{"compound": "Ti3P", "space_group": "P4_2/n", "system": "(1 0 0) surface", "method": "DFT-r2SCAN", "specific surface energy [J m-2]": 2.15}